r2SCAN+rVV10 predicts that LaSr₂Se₃ (C2/m, monoclinic) has a mean Sr Bader volume of 19.4 Å3, a mean La Bader volume of 23.6 Å3 and a mean Se Bader volume of 37.9 Å3.